Simulation summary

## Hf3TiS8, sheet, in-plane εxx = εyy = -1%
HSE06+D3(BJ) results
calculated smallest direct gap: 1.332 eV

## ilmenite-type ZnSiO3
DFT (PBEsol) results
mass density: 5.189 g cm⁻³
average nearest-neighbour interatomic distance: 1.823 Å
unit cell dimension a: 4.775 Å
c: 13.76 Å
average distance from the Zn site to its 6 nearest neighbors: 2.135 Å
observed: density 5.253 g/cm³ (ilmenite, X-ray density, powder X-ray diffraction), a = 4.746, c = 13.757 Å (ilmenite)

## WTeCrO9 in P3m1
PET-MAD-S 1.6 (machine-learned potential) results
cell volume per atom: 12.9 Å³/atom

## Al2PAs in R3m, biaxially strained by -2.4% in the (0001) plane
DFT-LDA results
cell volume per atom: 20.5 Å³/atom